Simulation summary

Within rev-vdW-DF2, atomic Si on Si-precovered Ru(0001) (12.6 Si/nm²) (surface cell area 1.59 nm²) (remark: the layer has a lower arrangement that the search missed; the search may have missed a lower arrangement of the layer) is found to have a shortest Si(adsorbate)–Si(surface) bond length of 2.35 angstrom and a minimum adsorbate–surface Si–Ru distance of 2.78 angstrom.
SiH2I adsorbed on a MnP-type RhSi(011) slab (axes b < a < c), Si-terminated and precovered with 12.6 Si per nm² (surface cell area 1.58 nm²) was studied in rev-vdW-DF2 (remark: the search may have missed a lower arrangement of the layer), where its shortest Si(adsorbate)–Si(surface) bond length equals 2.35 angstrom, its r_max(Si–H), adsorbate-internal bonds equals 1.50 angstrom and its d(Si–I) in the adsorbate equals 2.48 angstrom.